DFT results

| Crystal | Space group | Theory | Calculated VBM–CBM gap [eV] |
|---|---|---|---|
| W2Cs3F9 | R3m | r²SCAN+U | 3.8 |